Within DFT-r2SCAN, a Ni substitutional on Zn in ordered Mg₀.₂₅Zn₀.₇₅Se in P-43m, cubic (alloy with ordered site occupancies) is found to have a Q_Bader(Ni), q = +1 of 0.73 e, a Q_Bader(Ni), q = 0 of 0.74 e and a Q_Bader(Ni), q = -1 of 0.45 e.